Simulation summary

Task: estimate the rSCAN result for ZrGeSiO6 (P2).
Answer: electron effective mass 0.69 electron masses

Task: estimate the PBEsol result for MgGeSb2 (Pna21) (-0.5% biaxial strain in the (001) plane).
Answer: electron effective mass 0.34 electron masses

Q: What does LDA give for Sr2ZnN2 (I4/mmm)?
A: The electron effective mass is 0.33 electron masses.

Q: What does PBEsol give for GeHf2O6 (C222) (at 1 GPa)?
A: The electron effective mass is 0.62 electron masses.